Calculated properties

formula	system	method	remark	log10 of the rate constant of the reaction from the adsorbed state in s⁻¹ (250 °C)
pristine (100) surface of TiN	reaction RuCpEt(CO)2 → Ru(C5H5)Et(CO)* + CO* (RuCpEt(CO)2 = dicarbonyl(cyclopentadienyl)(ethyl)ruthenium), 1.16 nm² cell, gas at 10 Pa	transition-state theory on rev-vdW-DF2//r²SCAN+rVV10	this method missed its lab check on sticking probabilities; with estimated vibrations	3.2